Calculated properties

Li2Ba2BiSb [Imma, orthorhombic], -1% biaxial strain parallel to (001) | evGW@r²SCAN | theoretical smallest direct gap: 0.756 eV
LiLa2NbO6 [P2_1/c, monoclinic], under uniaxial strain of -0.5% in the [001] direction | GGA-PBEsol | volume: 12.6 Å³/atom
V6MoMn [Cmmm, orthorhombic] | r²SCAN+rVV10 | theoretical band gap: 0.00 eV
Pb3ZrTi2O9 [Pm, monoclinic], under uniaxial strain of +2.4% in the [001] direction, other dimensions fixed | r²SCAN (remark: doubtful) | electron effective mass: 1.61 m_e
W2Co3Cu [R-3m, rhombohedral] | LDA | density of states within about 0.2 eV of the Fermi level: 1.558 states/eV per atom | spin polarisation near the Fermi level: -20.03 % | largest spin moment on one atom: 0.543 μB
CaTiCl5 [C2/c] | GGA-PBEsol (remark: without LO-TO splitting) | highest zone-center phonon: 335 cm-1
Sn7Si2C3 [Cm, monoclinic] | r²SCAN | density: 5.733 g/cm³ | mean distance to the nearest neighbour: 2.321 Å | lattice constant a: 13.18 Å | lattice constant b: 3.923 Å | lattice constant c: 11.43 Å | β of the conventional cell: 115.2 °
RuCo4Al5 [Cmmm], -0.8% biaxial strain in the (001) plane | r²SCAN | longest distance from Ru to its first shell of neighbours: 2.508 Å | strain normal to the (001) plane: 0.554 %
ZrTiPd2Si2 [P-4m2, tetragonal] | N12 | formation energy: -0.68 eV/atom
CuTl5 [P4/mmm, tetragonal], in the unit cell of CuIn5 | r²SCAN+SOC | theoretical band gap: 0.00 eV
PbCdSe2 [Pmc2_1, orthorhombic] | MN15-L | theoretical smallest direct gap: 1.811 eV
Sr2Au3ZnGa4 [P-4m2, tetragonal] | PET-OMat-S (machine-learned potential) | elastic constant C44: 4.46 GPa | Poisson's ratio (Hill average): 0.420 | longitudinal speed of sound in a polycrystal: 2.915 km/s | transverse speed of sound in a polycrystal: 1.081 km/s | elastic Debye temperature: 130.6 K